Simulation summary

- Rb2MgCrCl6 (P4/mmm, tetragonal): r²SCAN+U+rVV10 volume 24.5 Å³/atom